First-principles data

Formula, Symmetry, Theory, Remark, Electron effective mass m* [m₀]
Zn3Cd3SeTe5, P3m1, GGA-PBEsol, doubtful: the gap is so narrow that the bands may be inverted, 0.07